Compound; Symmetry; System; Method; Remark; Result
ordered ZnS0.4Se0.2Te0.4; R3m, rhombohedral; neutral Te vacancy (VTe) (site 2 of 2), 40 atoms per supercell; GW (G0W0@r2SCAN); -; "calculated largest spacing between adjacent energy levels near the Fermi level 1.611 eV; calculated electronic gap between occupied and empty levels 1.611 eV"
Ba2ZnO3; C2/c, monoclinic; substitutional Cs impurity at the Ba site (CsBa) (site 1 of 2), 1 out of 8; PBEsol; -; ΔE_sub 3.97 eV
In4PAs2Sb; P-42m; neutral In-on-P antisite, 32-atom cell; r²SCAN; -; "average displacement of first-nearest-neighbor atoms away from the defect site 0.182 angstrom; maximum host-atom displacement Δr_max 0.258 angstrom"
La2YScO6; P-6m2, hexagonal; -; r²SCAN; -; conduction-band effective mass 0.56 m_0
Sc5IrNi4; P4/mmm; -; vdW-DF2; -; calculated band-gap energy 0.00 eV
FrRhF6(11-20); R-3, rhombohedral; thickness t = 8.0 Å; PBEsol; -; workfunction 7.32 eV
glaserite-type Rb1.5Na0.5RuO4; -; neutral O vacancy (VO) (2-fold site), 42-atom host supercell, chemical potentials taken from the elemental phases; N12; doubtful: it includes the strain energy of another functional's geometry; defect formation enthalpy ΔHf 2.09 eV
ordered W0.5Mo0.5S0.5Se1.5; P21/m, monoclinic; two-dimensional structure, layer count 2; LDA; -; E_vac − E_VBM 5.11 eV
In4GaAlN6; R3; C substituting for N (next to 4 In), 1 in 12; r²SCAN; -; "lattice parameter a 5.898 angstrom; unit-cell edge length c 16.74 angstrom; mean distance between the dopant and its 4 nearest neighbours 2.129 angstrom; relative change in mean atomic volume 0.827 %"
K2TlBr3(001); Immm, orthorhombic; thickness t = 13.9 Å; HSE06; -; electron affinity (EA) 1.21 eV
HfGeO4; P21212, orthorhombic; -; r2SCAN+rVV10; -; harmonic mean of the directional hole effective masses 1.588 m_0
Zr2TiCu; -; (110) thin film, ≈11 Å thick, Cu → Mn substitution at the outermost Cu sites; PBEsol; -; "average nearest-neighbour interatomic distance 2.732 angstrom; vertical height h between the lowest and highest atoms 8.768 angstrom; nearest-neighbor distance between a substituted site and the rest of the film 2.592 angstrom"